Simulation summary

HSE12s run on ordered CdSe0.5Te0.5 [Cm, #8], Zn dopant on a Cd site (Zn_{Cd}) (site 3 of 4), site fraction 1/16 finished: calculated widest gap near the Fermi level = 1.402 eV, calculated gap between filled and empty levels = 1.402 eV
optB86b-vdW run on YTi2Co3(110) [P4/mmm, #123], film 10.5 angstroms in thickness (remark: doubtful: it includes the strain energy of another functional's geometry) finished: surface energy = 1.8 J/m²
HSEsol run on ZrPd4Al3 [R-3m], (10-10) surface, 5.0 Å film finished: work function = 4.4 eV
PET-OMat-S (machine-learned potential) run on Ag3Cu2 [R-3m, #166] finished: shear modulus (Hill average) = 29.12 GPa, Young's modulus (Hill average) = 79.81 GPa, elastic constant C11 = 152.1 GPa, elastic constant C12 = 85.64 GPa, elastic constant C13 = 73.00 GPa, elastic constant C33 = 155.2 GPa